| compound | system | theory | remark | result |
|---|---|---|---|---|
| interstitial O near the SiO2/Si(110) interface | 5.7 Å into the amorphous SiO2 layer from interface #2, charge-0 geometry bonded to 1 H + 1 O, charge--2 geometry bonded to 1 H + 1 Si | HISS | one site in one model; a metastable level in HSE06; the defect moves or rebonds away from this site; not converged with the cell's size; the same calculation in HSE06 missed its lab check | transition level above valence band of Si (-1/-2) 0.60 eV |
| rutile stannic oxide | N_O–Ga_Sn complex, charge -1, spin 1/2, about C2v symmetry, nucleus: Sn with 5 O at 2.07 to 2.09 Å and 1 N at 2.11 Å, 2.11 Å from the atom with the most spin, mean of 2 alike | HSE06 hybrid DFT | the isotropic part lacks core polarization | principal ¹¹⁹Sn hyperfine value (smallest in size) 424 MHz; principal ¹¹⁹Sn hyperfine value (middle in size) 428 MHz; principal ¹¹⁹Sn hyperfine value (largest in size) 459 MHz |
| conversion of adsorbed 1,3-cyclohexadiene into cyclo[CH2CHCHCHCHCH]* and H* on Ir(111) precovered with 6.8 Cl/nm² | 1.03 nm² cell, chd: 1,3-cyclohexadiene | optB88-vdW//rev-vdW-DF2 | the same calculation in rev-vdW-DF2 missed its lab check on clean surfaces' barriers; the barrier may be too high, as the path starts above the reactants' lowest state; the layer rearranges into a higher form than its reference, and a lower one may exist | activation barrier from the adsorbed reactant 0.73 eV; energy of the transition state less that on the clean surface, both relative to the gas 1.32 eV |
| clean, distorted cubic TaN(100) surface | F atom (in CF2; bonded to C; one of 2 alike) of reacted CF3 (split into CF2 (on Ta) and F (on Ta)), areal coverage of 0.65 per square nanometer | PBEsol ΔSCF on r2SCAN+rVV10 geometries | its lab check passed, but had no case like this; the thin slab distorts; the surface is metastable, as it has a lower form; the slab is probably too thin, so it may be 0.4 eV off; other products may be lower | core-level F 1s binding energy (from the Fermi level, calibrated to one measured line) 685.42 eV |